## Rb2Ni3SnF12 (space group R-3m)
PBE+U results
highest spin magnetic moment among all atomic sites: 1.840 μB

## YFe3Sn2 (space group P-62m)
PBE results
highest spin magnetic moment among all atomic sites: 2.300 μB